Simulation summary

| formula | space group | method | r2SCAN m_orb at the site with the largest local moment [Bohr magnetons] |
|---|---|---|---|
| Rb2MnCl4 (dirubidium manganese tetrachloride) | I4/mmm | r2SCAN with spin-orbit coupling in second variation | 0.001 |